Formula & Symmetry & Case & experiment & Method & Result \\
\hline
ordered In0.25Ga0.75Sb & Pmm2, orthorhombic & - & In0.25Ga0.75Sb (alloy, F-43m): band gap 0.5 eV (polycrystal, 300 K, electrical and optical) & r²SCAN & theoretical minimum direct band gap 0.184 eV \\
RbSeTl & R3m, rhombohedral & cell parameters taken from RbTlS & - & GGA-PBEsol & total (electronic + ionic) dielectric constant 9.6 \\
MgSn4Se5 & R-3m & - & - & HSE & theoretical energy band gap 0.00 eV \\
Br3ClK2Pd & Amm2, orthorhombic & - & - & MACE-MPA-0 (machine-learned potential) & highest Γ-point phonon frequency of the simulation cell 286.7 cm-1 \\